DFT results

Crystal & Theory & Remark & E$_{act}$ vs. separately adsorbed reactants [eV] \\
\hline
the reaction cyclo[C(CHC)CHCHCHCHCH]* + O* → cyclo[C(CHC)CHCCHCHCH]* + OH* on Ru(10-11) & rev-vdW-DF2 & this method missed its lab check; close to its periodic image, so may depend on the cell's size & 1.87 \\